DFT results

According to B1WC, In5AlSb6 (#157) has a calculated E_gap of 0.64 eV.
At the mBEEF level, Ga2InBSb4 (#160) (at 2 GPa) shows a calculated E_gap of 0.00 eV.